Computed values

- 1L InSe on a Mo(100) electrode: r²SCAN+rVV10 with HSE06 band edges (remark: the sheet didn't stay whole; this method failed a lab check: a barrier's change between two contacts, against spectra) Schottky barrier to the conduction band 1.05 eV, Schottky barrier to the valence band 1.36 eV
- face-centered cubic Ac(111)/cubic BAs(111)A interface, fit 2: r²SCAN+rVV10 with HSE06 band edges (remark: this method failed a lab check: a barrier's change between two metals on one substrate) Schottky barrier to the conduction band 1.07 eV, Schottky barrier to the valence band 0.686 eV